Calculated properties

PBEsol, Reuss's bound at 300 K run on marcasite-type ruthenium diphosphide finished: Reuss bulk modulus at 300 K by PBEsol = 200 GPa
PBEsol, Reuss's bound at 300 K run on Hf5CuSb3 (#193) finished: Reuss bulk modulus at 300 K by PBEsol = 129.7 GPa
PBEsol, Reuss's bound at 300 K run on La3Th5P8 (#12) finished: Reuss bulk modulus at 300 K by PBEsol = 101.2 GPa
PBEsol, Reuss's bound at 300 K run on Mo2Zn9Al3 (#164) finished: Reuss bulk modulus at 300 K by PBEsol = 108.5 GPa
PBEsol, Reuss's bound at 300 K run on BaB2C5 (#5) finished: Reuss bulk modulus at 300 K by PBEsol = 97.6 GPa
PBEsol, Reuss's bound at 300 K run on Hf3ZrHg5 (I4mm) finished: Reuss bulk modulus at 300 K by PBEsol = 109.2 GPa
PBEsol, Reuss's bound at 300 K run on LaNiPH2 (#194) finished: Reuss bulk modulus at 300 K by PBEsol = 103 GPa
PBEsol, Reuss's bound at 300 K run on Ho2InGe2 (#127) finished: Reuss bulk modulus at 300 K by PBEsol = 72.2 GPa
PBEsol, Reuss's bound at 300 K run on Zr2B2C (#166) finished: Reuss bulk modulus at 300 K by PBEsol = 233.2 GPa
PBEsol, Reuss's bound at 300 K run on Tl2ThSnTe4 (C2/m) finished: Reuss bulk modulus at 300 K by PBEsol = 30 GPa
PBEsol, Reuss's bound at 300 K run on Sc3P (#62) finished: Reuss bulk modulus at 300 K by PBEsol = 74.7 GPa
PBEsol, Reuss's bound at 300 K run on Y2Au2Pb (#136) finished: Reuss bulk modulus at 300 K by PBEsol = 79.8 GPa